The band of the O-H stretch of weakly hydrogen-bonded OH bonded to Si (one mode per cell) at the reacting site before the step O-H* + O-Ru(C5H5)* → (O)2Ru* + CpH (earlier: RuCp2 binds at O-H and loses Cp as CpH) on SiO2 (amorphous, surface OH: 4.1 nm⁻²) (cell area 1.5 nm²) was studied in r2SCAN+rVV10 (remark: such values missed their lab check in r2SCAN+rVV10; one small patch, and a learned potential made the glass), where its harm. freq. equals 3766 cm^-1 and its harmonic band position after H → D exchange equals 2741 cm^-1.